Simulation summary

## tetragonal ThNBr (space group P4/nmm, tetragonal)
HSE06+D3 results
computed E_gap: 3.52 eV

## cubic MgPd2Sn (space group Fm-3m, cubic)
r²SCAN results
lowest principal plasma energy: 7.56 eV
integrated solar absorptance A_sol of an optically flat surface: 29 %
negative of the ratio of the real to the imaginary part of the permittivity at 633 nm: 2.30
power reflection coefficient at 633 nm: 74 %
T_vis (daylight, 10 nm thick film): 74 %

## tetragonal LiCu2P2 (space group I4/mmm, tetragonal)
r²SCAN results
r2SCAN electron-phonon resistivity at room temperature in the lowest-resistivity direction: 8.52 uOhm cm
ratio of the largest to the smallest principal resistivity calculated with r2SCAN: 1.3
phonon contribution to the resistivity at 77 K (Ziman formula, r2SCAN meta-GGA): 1.37 uOhm cm
temperature coefficient of the phonon-limited resistivity at room temperature in r2SCAN: 0.38 % per K
Drude mean free time of electrons at room temperature from the r2SCAN functional: 20.3 fs
ħω_p (r²SCAN): 4.90 eV

## monoclinic TlSr2AsTe4 (space group Cm, monoclinic)
HSE06 results
computed E_gap: 1.29 eV

## tetragonal ScNi2B2C (space group I4/mmm, tetragonal)
r²SCAN results
volume per atom: 10.0 Å^3/atom

## monoclinic SbBO3 (space group Pc, monoclinic)
r²SCAN+rVV10 results
remark: without LO-TO splitting
highest optical phonon frequency at Γ: 1307 cm-1

## tetragonal AuAlTe2 (space group I-42d, tetragonal)
r²SCAN results
net magnetization: 0.00 Bohr magnetons per atom

## orthorhombic LiTmSn2 (space group Cmcm, orthorhombic)
r²SCAN results
remark: 4f moments left out
net magnetization: 0.00 Bohr magnetons per atom

## monoclinic HfSn2O4 (space group P21/c, monoclinic)
r²SCAN results
electron density-of-states effective mass: 0.92 mₑ
electron effective mass in the lightest direction: 0.28 mₑ
m*e along the heaviest axis: 1.98 mₑ
energy separation to the next conduction band at the CBM: 1.34 eV
density of states effective mass of holes mdh: 1.30 mₑ
lowest hole effective mass in any crystal direction: 0.48 mₑ

## tetragonal BaCaCd (space group I4mm, tetragonal), wavelength: 532, thickness: 10
PBEsol, for the best-conducting or the mean polarisation results
lowest plasmon energy ħω_p (highest-conductivity or averaged polarization): 7.58 eV

## tetragonal K2HfCl6 (space group I4/m, tetragonal)
HSE06 results
computed E_gap: 5.55 eV

## orthorhombic MoP3 (space group Pnma, orthorhombic)
r²SCAN results
r.m.s. velocity on the Fermi surface: 3.37 10⁵ m/s

## trigonal WNiSi (space group P3m1, trigonal)
r²SCAN results
crystal density: 12.15 g/cc
cohesive energy: 5.81 eV atom⁻¹
total DOS at the Fermi energy: 0.612 per eV per atom

## Na2InAlS4 (space group I-4)
r²SCAN+rVV10 results
static εr: 7.4

## hexagonal Ta3BTe3 (space group P63/m, hexagonal), element: Te
a learned potential, harmonic, on a structure that the potential relaxed and DFT didn't results
minimum optical mode frequency at Γ from a machine-learning force field (MLFF, imaginary modes negative): 54 cm-1
ω_max(Γ) (MLIP, no LO-TO splitting): 577 cm-1
lowest vibrational wavenumber among modes that double the unit cell (machine-learned force field, negative when imaginary): 29 cm-1
largest imaginary phonon frequency from a machine-learning potential (given as negative, 0 if none): 0 cm-1
upper limit of the phonon spectrum predicted by an ML potential: 612 cm-1
average phonon frequency from a machine-learning interatomic potential: 177 cm-1

## Sn12As2P7 (space group P-3m1)
r²SCAN results
volume per atom: 23.7 Å^3/atom